First-principles data

rev-vdW-DF2 gives the reaction Mo(N(CH3)2)2* → Mo(CH3NCH2)(N(CH3)2)* + H* on Mo/N-terminated β-Mo2N(001) (remark: this method missed its lab check; the barrier may be too low, as DFT didn't follow the whole path) an activation energy (Ea) relative to the adsorbed reactant state of 0.62 eV.